Simulation summary

- Nb13Co11Ge12 [Pm, no. 6], compare: mixture: DFT (LDA) volume in LDA 13.71 Å³ per atom, formation energy in LDA -0.523 eV per atom, largest moment on an atom in LDA 0.00 μB